Computed values

Q: What does HSE06 give for an Ir_i^× center in Ca3Ir2Ga intermetallic (R-3c, no. 167) (24-atom simulation cell)?
A: The density of states within about 0.4 eV of the Fermi level is 0.363 states/eV per atom.

Task: estimate the r²SCAN result for GaAlSe3 (Cc) (remark: doubtful).
Answer: hole mass (harmonic mean over directions) 0.573 m_e

Q: What does PET-MAD-S 1.6 (machine-learned potential) give for Rb2Na2MgCd3Bi4 (Fmm2, no. 42)?
A: The bulk modulus is 19 GPa.

Task: estimate the PBEsol+DMFT result for AlCoNiAg (Pmmm).
Answer: largest lasting moment of a d shell in the paramagnet 0.755 μB, largest instantaneous moment of a d shell 1.514 μB and mass enhancement of the quasiparticles 2.163

Q: What does r²SCAN give for a V_Ge^× center in YScGe2O7 (C2, no. 5) (33-atom simulation cell) (remark: doubtful)?
A: The calculated widest gap near the Fermi level is 2.596 eV.

Q: What does r²SCAN give for Ta substituting for Y in orthorhombic LaYO3 (Pnma) (1 in 8)?
A: The net spin moment of the cell is 2 μB.

Q: What does HSE06 give for a (110)-oriented surface of Pt5Ni4Cu intermetallic (P4/mmm, no. 123) (film thickness 5.7 Å)?
A: The calculated band gap is 0.00 eV.

Task: estimate the HSE06 result for Ca4GaP (calcium gallium phosphide) (P4/mmm, no. 123).
Answer: elastic constant C33 81.47 GPa, elastic constant C44 15.64 GPa and Poisson's ratio (Hill average) 0.240

Q: What does mBEEF give for a (010)-oriented surface of Li3TaO4 (lithium tantalum oxide) (C2/m, no. 12) (film thickness 7.6 Å)?
A: The ionization energy is 7.27 eV.

Q: What does r2SCAN+D3(BJ) give for a sheet of VPt2S3Se3 (Cm) (2 layers)?
A: The largest spin moment on one atom is 1.327 μB.

Task: estimate the optB86b-vdW result for ZrPd4Zn5 intermetallic (P4/mmm, no. 123).
Answer: density of states within about 0.4 eV of the Fermi level 0.439 states/eV per atom

Task: estimate the r²SCAN result for a V_As^× center (5-fold site) in La2Pd4As3Te (P-4m2, no. 115) (30-atom host supercell, chemical potentials taken from the elemental phases).
Answer: defect formation energy 2.26 eV

Q: What does r²SCAN give for a (110)-oriented surface of MgCu2SiS2Se2 (Fmm2, no. 42) (film thickness 11.0 Å)?
A: The mean distance to the nearest neighbour is 2.244 Å, the distance between the film's outermost nuclei is 10.81 Å and the shortest distance between two atoms is 2.037 Å.

Q: What does HSE06 give for a Nb_Hf center (site 1 of 2) in Hf4Zr2C5 (hafnium zirconium carbide) (R-3m, no. 166) (1 in every 12 substituted)?
A: The substitution energy is 0.18 eV.

Q: What does r²SCAN give for a neutral Mg vacancy (site 2 of 2) in Mg2CdO3 (Cc) (36-atom cell)?
A: The net spin moment of the cell is 2 μB and the largest spin moment on one atom is 0.506 μB.

Task: estimate the HSE06 result for a (110)-oriented surface of CsVSe3 (cesium vanadium selenide) (C2221, no. 20) (film thickness 19.4 Å).
Answer: calculated band gap 0.00 eV

Q: What does HISS give for the (100) surface of Na2ZnSiSe4 (I-4) (16.6 Å film)?
A: The ionization energy is 6.73 eV.

Task: estimate the SevenNet-l3i5+D3(BJ) (machine-learned potential) result for Bi2O2Se (C2/c).
Answer: lowest optical phonon at the zone centre (negative if imaginary) 55.64 cm⁻¹

Task: estimate the GGA-PBEsol result for Zr3Pt3AlGa2 intermetallic (Amm2, no. 38).
Answer: mean distance from Al to its 4 nearest neighbours 2.584 Å

Q: What does GGA-PBEsol give for stannite Cu2ZnGeTe4?
A: The calculated band gap is 0.00 eV.

Q: What does HSE06 give for a (110)-oriented surface of CoCu2 intermetallic (P2/m, no. 10) (film thickness 8.5 Å) (remark: doubtful: the cells may be in different spin or electronic states, so their differences needn't come from the stated change)?
A: The net moment is 0.65 μB/atom.

Q: What does GGA-PBEsol give for Bi3SbSeTe5 (Imm2, no. 44) (remark: doubtful: the cell and its end members may not have kept one structure)?
A: The energy of mixing from Sb4SeTe5 and Bi4SeTe5 in the Imm2 structure is 2.029 meV/atom.

Q: What does HSE06 give for a Pb_Ga center in TiCoPdGa intermetallic (I-4m2, no. 119) (1 in every 8 substituted)?
A: The substitution energy is 2.20 eV.

Q: What does r²SCAN give for Rh3Co7 intermetallic (Amm2, no. 38)?
A: The energy of formation is 0.00 eV/atom.

Q: What does HSE06 give for a (010)-oriented surface of HfIn2 intermetallic (Cmmm, no. 65) (film thickness 20.2 Å)?
A: The density of states within about 0.2 eV of the Fermi level is 0.291 states/eV per atom.

Task: estimate the BLYP result for a Bi_Pd center (4-fold site) in Pd2Si (palladium silicide) (P31m, no. 157) (1 in every 18 substituted).
Answer: density of states within about 0.4 eV of the Fermi level 0.277 states/eV per atom

Task: estimate the r2SCAN+rVV10 result for a W_Te^× center (next to 2 Mo and 1 W) in WMo3Se6Te2 (Pm, no. 6) (24-atom simulation cell).
Answer: mean outward shift of the defect site's first shell of neighbours -0.174 Å and largest shift of a host atom 0.176 Å

Task: estimate the LDA result for a free-standing 2D crystal of MgGeF4 (P1, no. 1) (layer count 1).
Answer: mean electron mass 2.11 m_e

Task: estimate the r²SCAN result for a Ga_Ge center in Ti5Ge3 (titanium germanide) (P-31m, no. 162) (1 in every 18 substituted).
Answer: lattice constant a 7.550 Å, lattice constant c 5.199 Å, mean distance from the doped site to its 11 nearest neighbours 2.761 Å and change in volume per atom 0.105 %

Task: estimate the r²SCAN result for Hf4Se (hafnium selenide) (I-42d, no. 122).
Answer: calculated band gap 0.00 eV

Task: estimate the vdW-DF-C09 result for the (110) surface of BaCaZnAs2 (Cmc21) (12.5 Å film).
Answer: ionization energy 2.46 eV

Task: estimate the HSE06 result for a Si_Al center in Sc2VAlO6 (scandium vanadium aluminum oxide) (R3, no. 146) (1 in every 4 substituted).
Answer: net spin moment of the cell 9 μB